Calculated properties

Ge3N4 (P31c), +1.5% biaxial strain in the (0001) plane; PBE0; calculated band gap 4.28 eV
In3AlB2N6 (Cm, No. 8); LDA; calculated band gap 0.00 eV
Mn4Au3AgO12 (Im-3, No. 204); r2SCAN; net spin moment 0.70 μ_B/atom
CaZrC4 (P-1, No. 2), +3.6% biaxial strain in the (001) plane; PBE; volume per atom 13.7 A^3/atom